DFT results

NiRh2Sb3Te3 (110) (Pmn2_1) by PET-MAD, on structures that it relaxed and DFT didn't (remark: on (110), nearest to Rh) => barrier to splitting gaseous H2 by a learned potential, which relaxed the structures 0.33 eV, barrier to splitting adsorbed H2 by a learned potential, which relaxed the structures 0.46 eV, transition-state energy for splitting H2 by a learned potential, which relaxed the structures 0.33 eV, energy of H2's fragments side by side by a learned potential, which relaxed the structures 0.26 eV